DFT results

r²SCAN-D4/SMD//B3LYP-D4 with no outer waters run on ligand-exchange equilibrium [TiF(OH)3(H2O)2] + HF ⇌ [TiF2(OH)2(H2O)2] + H2O in water (remark: not checked against measurements, and ωB97M-V/SMD's mean absolute error on binding constants is 8.1 log units) finished: decimal logarithm of the equilibrium constant K at 25 °C = 10.9